tetragonal Rb2PtH4 (P42/mnm) / r²SCAN / static dielectric constant κ: 5
trigonal BaTiTeO6 (P-31c) / r²SCAN (remark: without LO-TO splitting) / ω_max(Γ): 704 cm⁻¹
trigonal Mg3Ta6O11 (P-3m1), holes / r2SCAN with spin–orbit coupling (remark: The undoped crystal's own electrons and holes change the coefficient by 10 μV/K or more up to 10¹⁹ per cm³ at 600 K and up to 10²⁰ at 900 K, and the second set's often at heavier doping and lower temperature too. Those values, of which some even have their sign reversed, hang on the gap, and on giving electrons and holes the same relaxation time. r2SCAN usually makes a gap too narrow. HSE06 gives these bands a gap of 1.17 eV) / 600 K Seebeck coefficient when doped to 1e+18 carriers per cubic centimeter: 33 μV/K / 600 K Seebeck coefficient when doped to 1e+19 carriers per cubic centimeter: 397 μV/K / 600 K Seebeck coefficient when doped to 1e+20 carriers per cubic centimeter: 265 μV/K / 600 K Seebeck coefficient when doped to 1e+21 carriers per cubic centimeter: 108 μV/K
monoclinic DySCl (P21/c), calculated at 600 K / r²SCAN / median mean free path of heat-carrying phonons: 7.5 nm / median vg of heat-carrying phonons: 2.1 km s⁻¹ / thermal-conductivity-weighted median phonon lifetime: 3.6 ps